Calculations on rhombohedral Ga3 Ge4 Ni4 in R-3m, #166 with DFT-LDA yield a cell volume per atom of 14.0 A^3/atom.
Calculations on monoclinic Cs1 Cu2 Pa1 Se4 in C2/m, #12 with r2SCAN meta-GGA yield a total magnetic moment per atom of 0.00 μB per atom.
With r²SCAN0, we obtain for tetragonal Li1 Mg1 O4 Sb1 in I-4, #82 a computed band-gap energy of 5.87 eV.
With r2SCAN meta-GGA, we obtain for the (01-17) surface of SrO in P-3m1 a r2SCAN molecular adsorption energy of CH4 of -0.26 eV.
With r2SCAN meta-GGA, we obtain for triclinic Ca3 H4 O8 Si2 V2 in P-1, #2 a site magnetic moment (max.) of 1.33 μ_B, a μ0M of 0.00 T and a FM stabilisation energy against the most favourable competing order of -12 meV per magnetic atom.
Calculations on monoclinic Ag2 Cs1 Cu1 Na2 Sb2 in C2/m, #12 with QSGW yield a computed band-gap energy of 1.40 eV.
Calculations on monoclinic As1 Ge1 Pt2 Se2 in P21, #4 with r2SCAN meta-GGA yield a cell volume per atom of 18.9 A^3/atom.
With r²SCAN+rVV10, we obtain for trigonal Hf1 N3 Sc2 in P-3m1, #164 a formation energy from the elements of -2.23 eV atom⁻¹.